Computed values

Q: What does r²SCAN give for an O atom (neighbours Zn at 1.90 Å (which has 3 O), Zn at 1.92 Å (3 O), Zn at 1.97 Å (4 O), Zn at 2.08 Å (4 O); 2.61 Å from the defect) at an O vacancy (charge +2; the missing O was bonded to 1 Ga and 3 Zn; nearest metals Zn at 2.3 Å, Zn at 2.4 Å, Ga at 2.7 Å, Zn at 2.7 Å and Zn at 3.2 Å) in amorphous Ga-Zn oxide (Ga:Zn = 1:5) (remark: such values missed their lab check; a learned potential made the glass)?
A: The C_Q(¹⁷O) is 2.20 MHz and the quadrupolar asymmetry is 0.80.

Task: estimate the ωB97M-V without VV10//ωB97X-D3(BJ) result for gaseous InMe2F (name: fluorodimethylindium).
Answer: dipole moment 3.72 D

Q: What does r2SCAN ΔSCF give for Au at a substitutional site next to Sn at a substitutional site in Si (charge -1, atom: Si with 3 Si at 2.33 to 2.34 Å and 1 Au at 2.36 Å, 2.4 Å from the defect) (remark: such values missed their lab check; one k-point can split like atoms by about 0.3 eV; the frozen core may make Si's shifts 10 to 20% too large)?
A: The E_B(Si 2p) − E_B(Si 2p, perfect crystal) is -0.94 eV, the Si 2p BE shift due to initial-state effects, relative to the perfect lattice is -0.88 eV and the final-state contribution to the Si 2p core-level shift relative to the perfect crystal is -0.06 eV.

Q: What does G₀W₀@r2SCAN + r2SCAN relaxation energies give for Sb replacing B in Al₇BN₈ (space group Cm, no. 8) (ordered alloy) (remark: a charge may not be stable; the host's gap may be too narrow; not converged with the cell's size; not checked against measurements)?
A: The trap level E_t − E_v (+1/+2) is 3.02 eV and the trap level E_t − E_v (0/+1) is 2.84 eV.

Q: What does r²SCAN give for an O atom (bonded to 4 Zn; 2.08 Å from the defect) at interstitial H (charge +1; as a hydroxyl; nearest metals Zn at 2.3 Å, Zn at 2.4 Å, Zn at 2.5 Å, Zn at 2.6 Å and In at 2.7 Å) in amorphous mixed oxide of indium, gallium and zinc in the atomic proportions 1:1:4 (remark: such values missed their lab check; a learned potential made the glass)?
A: The C_Q(¹⁷O) is 1.93 MHz and the quadrupolar asymmetry is 0.86.

Q: What does HSE give for Ba-doped polar orthorhombic ZrO₂ (Pca2₁) with Ba on 3.12% of cation sites and charge-compensating vacancies on 1.56% of O sites (at zero stress, single quasirandom Zr₃₁BaO₆₃ supercell without domain walls, tensor axes: 1 long axis, 3 along P (P = 0 in fluorite)) (remark: not checked against measurements)?
A: The piezoelectric modulus d33 is -1.4 pm/V, the piezoelectric modulus d31 is -4.5 pm/V, the piezoelectric modulus d32 is -3.5 pm/V, the piezoelectric modulus d15 is -4.8 pm/V, the piezoelectric modulus d24 is 6.4 pm/V and the piezoelectric strain coefficient d33,f of a laterally clamped film, along c is -3.66 pm/V.

Task: estimate the rev-vdW-DF2 result for the surface reaction TiF₄* + AlH₃* → AlH₃F* + TiF₃* on the Al-terminated γ-TiAl(110) surface.
Answer: Ti-F separation at the saddle point for the dissociating bond 3.22 Å, F-Al separation at the saddle point for the nascent bond 1.77 Å, magnitude of the imaginary frequency at the transition state in the rigid-slab approximation 143 cm^-1, net adsorbate charge at the transition state from Bader analysis -3.02 e and E_ZPE(TS) − E_ZPE(IS) -0.05 eV

Q: What does r2SCAN+rVV10 give for the etch step (*O)3SiF + HF(g) + iPrOH(g) → (*O)2SiF2 + *OH + CH3(CH(CH3)(OH))(g) (HF breaking the Si-O back bond, with iPrOH as the proton's relay) on amorphous SiO2 with 4.1 OH per nm² (at the Si that starts bonded to F at 1.58, O at 1.60, O at 1.61 and O at 1.63 Å, whose 1.61 Å bond breaks, 1.45 nm² cell) (remark: not checked against measurements; one patch of a glass that a learned potential made; one site of one small amorphous model; the reference surface relaxed to a lower form; the surface is metastable, as it has a lower form)?
A: The E(slab with both reactants co-adsorbed) − E(slab) − ΣE(isolated molecules) is -1.39 eV, the energy of the separated products relative to the separated reactants is -1.36 eV, the energy of the adsorbed products relative to the separated reactants is -2.07 eV and the desorption energy E_des of the volatile product is 0.71 eV.

Q: What does r²SCAN give for an O atom (bonded to 1 In and 2 Ga; 3.22 Å from the defect) at an O vacancy (charge +2; the missing O was bonded to 2 In and 1 Ga; nearest metals In at 1.9 Å, In at 2.5 Å, Ga at 2.7 Å, Ga at 3.4 Å and In at 3.8 Å) in a-InGaZnO₄ (low density, 4.75 g/cc) (remark: not checked against measurements; a learned potential made the glass; without the cell's charged background, about 0.2 eV higher per unit of positive charge; with the core hole its sign may differ)?
A: The initial-state O 1s core-level binding energy shift relative to the O average in the defect-free film is -0.06 eV and the initial-state contribution to the O 1s binding energy shift, referenced to the same atom with no defect present is -0.01 eV.

Q: What does r2SCAN molecular dynamics give for one impact of a neutral 15 eV He atom on bare (100) face of W (normal incidence, impact parameters 1.36 Å to top-layer W and 1.23 Å to W at depth 1.5 Å, slab at 0 K, depth measured from the topmost host atom, positive inward) (remark: one trajectory, not a mean)?
A: The PE gain (t = 90 fs) is 1.14 eV.

Task: estimate the rev-vdW-DF2//r2SCAN+rVV10 result for the reaction CoCp2 → C10H9Co* + H* (by C-H scission; CoCp2 = bis(cyclopentadienyl)cobalt) on bare Ru(0001) slab (1.01 nm² of surface per supercell) (remark: not checked against measurements).
Answer: reaction energy from the separated reactants to the adsorbed products -2.33 eV

Q: What does r2SCAN on r2SCAN+rVV10 geometries give for a substrate-free alpha-Al₂O₃ film (R3̄c corundum) with (101̄0) orientation and 12 layers of cations (top and bottom surfaces each with 2 NH₃ added per 62 Å², Miller indices of the 4.8 × 4.8 × 13.0 Å cell) (remark: not checked against measurements; sensitive to the arrangement of H)?
A: The size of the vacuum-level shift from one face to the other is 0.00 eV.

Q: What does ωB97M-V//ωB97X-D3(BJ) give for the gas-phase dissociative electron attachment e⁻ + Ge(OAc)2 → Ge(OAc)⁻ (rearranged) + OAc (remark: not checked against measurements)?
A: The thermochemical onset at 0 K is 3.58 eV.

Q: What does RPBE//r2SCAN+rVV10 give for the reaction Zr(NH3)* + 4 F* → Zr vacancy + ZrF4(NH3)(g) at a top Zr atom (originally bonded to 6 F) on β-phase ZrF₄(1̄11) (periodic surface cell, 1.80 nm² in area) (remark: not checked against measurements; a state may be metastable)?
A: The energy to desorb the etch product is 0.44 eV.

Q: What does r2SCAN+rVV10 give for the reaction Si-Si + NH3 → Si-NH2 + H-Si of one molecule with one Si-Si bond in amorphous SiO_x (x = 1.5) in a supercell of composition Si₄₄O₆₆ (at one 2.34 Å bond picked as typical, with the attacked Si bonded to 2 O and 2 Si, and the leaving Si to 4 Si at angles of 96°, 97° and 104° to the bond) (remark: the glass is a bond-switching model; the highest of 2 saddles)?
A: The zero-point correction to E_TS, with the free gas and the empty glass as reference is 0.12 eV.

Q: What does PBEsol + Landauer transport give for nitrogen as an impurity at the asymmetrical 52.2° (3 4̄ 0)//(2 1̄1 10) boundary (Σ = 75) in RuAl with the CsCl structure (energetically lowest configuration sampled, 3.0 solute atoms per square nanometre) (remark: the same calculation in r2SCAN missed its lab check on pure metals' clean boundaries; the solute changed the boundary's structure; a lower structure may exist)?
A: The added area-specific resistance vs. the undoped boundary is 0.338 fΩ m², the area-normalized resistance is 1.62 fΩ m², the mean electron reflectance with the (3 4̄ 0) grain as the incident side is 68.7 %, the mean electron reflectance with the (2 1̄1 10) grain as the incident side is 68.9 % and the Landauer conductance per unit cross-sectional area is 0.4255 ×10¹⁵ S/m².